Calculated properties

compound	symmetry	method	result
orthorhombic CrP2F	Cmcm, orthorhombic	DFT-r2SCAN	first-neighbor distance r(Cr–F) 2.03 Å; P–P nearest-neighbor distance 2.22 Å
monoclinic RbLiSnTe2	C2/m, monoclinic	r2SCAN+rVV10	first-neighbor distance r(Li–Te) 2.74 Å; first-neighbor distance r(Sn–Te) 2.92 Å; first-neighbor distance r(Rb–Te) 3.76 Å
YZr3Ru4	R-3m	DFT-r2SCAN	first-neighbor distance r(Zr–Ru) 2.77 Å; first-neighbor distance r(Y–Ru) 2.88 Å
monoclinic MgSO3	P21/c, monoclinic	DFT-r2SCAN	first-neighbor distance r(S–O) 1.54 Å; first-neighbor distance r(Mg–O) 2.07 Å
monoclinic K2Na2Nd4Nb2O13	C2/c, monoclinic	DFT-r2SCAN	first-neighbor distance r(Nb–O) 1.83 Å; first-neighbor distance r(Na–O) 2.27 Å; first-neighbor distance r(Nd–O) 2.38 Å; first-neighbor distance r(K–O) 2.83 Å
cubic TbCu4In	F-43m, cubic	DFT-r2SCAN	Cu–Cu nearest-neighbor distance 2.53 Å; first-neighbor distance r(Cu–In) 2.98 Å; first-neighbor distance r(Tb–Cu) 2.98 Å
orthorhombic La4PtCu3	Pmm2, orthorhombic	DFT-r2SCAN	Cu–Cu nearest-neighbor distance 2.69 Å; first-neighbor distance r(Pt–Cu) 2.82 Å; first-neighbor distance r(La–Cu) 2.98 Å; first-neighbor distance r(La–Pt) 3.07 Å
orthorhombic Sc3Au2Zn9	Immm, orthorhombic	DFT-r2SCAN	Zn–Zn nearest-neighbor distance 2.41 Å; first-neighbor distance r(Au–Zn) 2.61 Å; first-neighbor distance r(Sc–Au) 2.92 Å; first-neighbor distance r(Sc–Zn) 2.92 Å